DFT results

a 5-atom Ru cluster on Ta(110) (unreacted with the surface) was studied in r²SCAN+rVV10 (remark: this method missed its lab check), where its energy of the heaped or upright form less the flat-lying form equals 3.01 eV.

The etch step PF3(g) → F (on 1 Hf) + PF2 (on 2 Hf and 1 O) (PF3 breaking its P-F bond) on bare m-HfO2(-111) surface (1.31 nm² cell) was studied in r²SCAN+rVV10 (remark: not checked against measurements), where its reaction energy (from the separated reactants to the product) equals -1.49 eV.

Within RPBE on rescaled r²SCAN geometries, H at a vacancy trap on the Ru sublattice of Ru1 Ti1 (Pm-3m) (H next to 1 Ru and 4 Ti) (remark: not checked against measurements) is found to have a binding energy of interstitial H to the vacancy (positive if they attract, without zero-point energy) of 0.86 eV and a binding energy of interstitial H to the vacancy (positive if they attract, with zero-point energy from r2SCAN) of 0.89 eV.

Within r2SCAN, H_i in elemental silver (Fm-3m) (another low site, H next to 4 Ag, 1.78 Å from the nearest ideal Ag site) is found to have a Bader charge of H of -0.17 e and a Bader volume of H of 3.4 Å³.

the encounter complex in the gas-phase silyl-transfer reaction between TaF5 and SiH2Cl2 yielding Ta(SiHCl2)F4 and HF (singlet) was studied in r²SCAN-D4//ωB97X-D3(BJ) (remark: not checked against measurements), where its enthalpy at 298 K relative to the separated reactants equals -28.5 kJ/mol.

The reaction O-H* + SiMe3(NMe2) → O-SiMe3* + HNMe2 (SiMe3(NMe2) = (dimethylamino)trimethylsilane) on β-Si3N4(0001) with 6.0 × 10¹⁴ cm⁻² OH and 6.0 × 10¹⁴ cm⁻² NH (1.50 nm² cell, gas at 10 Pa) was studied in transition-state theory on HSE06-D3(BJ)//r²SCAN+rVV10 (remark: r2SCAN+rVV10 missed its lab check on sticking probabilities; a higher saddle may lie on the way; the saddle covers only part of the step; the slab has a lower form), where its Arrhenius activation energy of the reaction from the adsorbed state (250 °C) equals 0.73 eV, its log10 of the rate constant of the reaction from the adsorbed state in s⁻¹ (250 °C) equals 3.7, its log10 of the reverse rate constant in s⁻¹ (250 °C) equals -1.9 and its log10 of the reaction probability per collision (250 °C) equals -5.2.

An H atom (neighbours In at 1.82 Å (which has 3 O); nearest O at 2.70 and 2.77 Å) at an O vacancy holding one H (charge -1; as H on metal; the missing O was bonded to 4 In; nearest metals In at 1.9 Å, In at 2.0 Å, In at 2.5 Å, In at 2.7 Å and Ga at 3.6 Å) in a-InGaZnO4 at a low density of 5.53 g/cm³ was studied in r2SCAN (remark: such values missed their lab check, which had only other elements; a learned potential made the glass; metals trap two of the electrons, and in HSE06 such forms are almost never as stable as charge +1; includes a lasting rearrangement of the glass), where its quadrupole coupling C_Q of ²H equals 0.045 MHz and its field-gradient asymmetry η equals 0.07.

The (Va_C–H_i) defect complex in diamond (carbon) (charge 0, spin 3/2, about C3v symmetry, nucleus: C with 4 C at 1.49 to 1.55 Å, 1.49 Å from the atom with the most spin, mean of 6 alike) was studied in HSE06 (remark: a state with opposed spins is lower; not HSE06's ground state), where its principal ¹³C hyperfine value (smallest in size) equals -5.56 MHz, its principal ¹³C hyperfine value (middle in size) equals -7.70 MHz, its principal ¹³C hyperfine value (largest in size) equals -8.20 MHz and its core-polarization part of the isotropic ¹³C hyperfine coupling equals 0.62 MHz.